Calculated properties

At the HSE06 level, Sn$_\text{Ga}$ in GaP (defect charge of +1) shows a d_Sn–P (4 nearest P) of 2.49 Å and a harmonic tin–phosphorus stretch constant for the 4 closest phosphorus atoms of 8.0 eV/Å².